1. BaRhGa3 [I4mm]: MACE-MPA-0 (machine-learned potential) Hill-averaged shear modulus G$_H$ 21.96 GPa, aggregate Young's modulus Y (VRH) 56.90 GPa, elastic stiffness constant C$_{11}$ 60.99 GPa, elastic stiffness constant C$_{12}$ 24.98 GPa, elastic stiffness constant C$_{13}$ 43.60 GPa, elastic stiffness constant C$_{33}$ 100.2 GPa
2. B$_4$P$_2$AsSb [No. 115]: GFN1-xTB (tight binding) Hill-averaged shear modulus G$_H$ 114.4 GPa, aggregate Young's modulus Y (VRH) 272.8 GPa, elastic stiffness constant C$_{11}$ 323.3 GPa, elastic stiffness constant C$_{12}$ 34.71 GPa, elastic stiffness constant C$_{13}$ 87.10 GPa, elastic stiffness constant C$_{33}$ 265.4 GPa
3. TiRuAl [P-62m]: MACE-MPA-0 (machine-learned potential) Hill-averaged shear modulus G$_H$ 38.14 GPa, aggregate Young's modulus Y (VRH) 105.2 GPa, elastic stiffness constant C$_{11}$ 199.4 GPa, elastic stiffness constant C$_{12}$ 159.2 GPa, elastic stiffness constant C$_{13}$ 92.62 GPa, elastic stiffness constant C$_{33}$ 215.0 GPa
4. lutetium bismuth oxide LuBiO$_4$ [No. 13]: MACE-MPA-0 (machine-learned potential) Hill-averaged shear modulus G$_H$ 47.64 GPa, aggregate Young's modulus Y (VRH) 121.2 GPa, Poisson's ratio (Hill) 0.272, polycrystalline longitudinal sound velocity 4.016 km/s, transverse acoustic velocity v$_T$ in polycrystalline form 2.248 km/s, Debye temperature from elastic constants 315.6 K
5. intermetallic TaMo$_6$ [No. 166]: PET-OMat-S (machine-learned potential) Hill-averaged shear modulus G$_H$ 104.2 GPa, aggregate Young's modulus Y (VRH) 273.3 GPa, elastic stiffness constant C$_{11}$ 374.4 GPa, elastic stiffness constant C$_{12}$ 169.2 GPa, elastic stiffness constant C$_{13}$ 183.0 GPa, elastic stiffness constant C$_{33}$ 358.9 GPa
6. titanium nitride Ti$_6$N [No. 162]: PET-OMat-S (machine-learned potential) Hill-averaged shear modulus G$_H$ 65.68 GPa, aggregate Young's modulus Y (VRH) 167.5 GPa, elastic stiffness constant C$_{11}$ 207.6 GPa, elastic stiffness constant C$_{12}$ 83.53 GPa, elastic stiffness constant C$_{13}$ 77.39 GPa, elastic stiffness constant C$_{33}$ 228.1 GPa
7. InGa$_3$As$_2$Sb$_2$ [No. 160]: PET-OMat-S (machine-learned potential) Hill-averaged shear modulus G$_H$ 18.81 GPa, aggregate Young's modulus Y (VRH) 49.67 GPa, elastic stiffness constant C$_{11}$ 79.14 GPa, elastic stiffness constant C$_{12}$ 27.61 GPa, elastic stiffness constant C$_{13}$ 27.07 GPa, elastic stiffness constant C$_{33}$ 94.46 GPa
8. Cs$_2$K$_3$NaH$_4$Cl$_2$ [No. 5]: DFT-PBEsol Hill-averaged shear modulus G$_H$ 4.11 GPa, aggregate Young's modulus Y (VRH) 11.14 GPa, Poisson's ratio (Hill) 0.356, polycrystalline longitudinal sound velocity 2.852 km/s, transverse acoustic velocity v$_T$ in polycrystalline form 1.349 km/s